When the (010) surface of LaS2 [Pnma] (ending in S over La) is calculated with r²SCAN, the mean tensile surface stress (τ_11 + τ_22)/2 is 2.2 N/m.